DFT results

At the WC level, the barium strontium yttrium oxide BaSrY4O8 in F-43m shows a volume of 17.0 Å³ per atom.
According to HISS, In3Ga2P2Sb3 in C2 has a volume of 28.0 Å³ per atom.
According to r2SCAN+SOC, HgTl2SnI4 in C2/m has a volume of 39.5 Å³ per atom.
At the DFT (r2SCAN) level, CsVOBr3Cl in P1 shows a volume of 31.3 Å³ per atom.
According to DFT (r2SCAN), the Sc-Pt-Zn compound Sc2Pt3Zn in P-3m1 has a volume of 16.5 Å³ per atom.
At the DFT (LDA) level, Pb5GeTe6 in C2/m shows a volume of 31.7 Å³ per atom.
At the DFT (r2SCAN) level, AuGaS2 in Cc shows a volume of 21.9 Å³ per atom.
At the MACE-MPA-0 (machine-learned potential) level, the Mn-Pt compound MnPt5 in Cmmm shows a volume of 15.3 Å³ per atom.